{"compound": "rutile titania", "system": "+4.5% [100]/[001] shear strain", "method": "DFT-PBEsol", "remark": "doubtful", "softest optical mode frequency at q = 0 (negative if unstable) [cm⁻¹]": -54.72}
{"compound": "C1 P1 V3", "space_group": "Cmcm, orthorhombic", "method": "DFT-PBE", "cell volume per atom [Å^3/atom]": 11.4}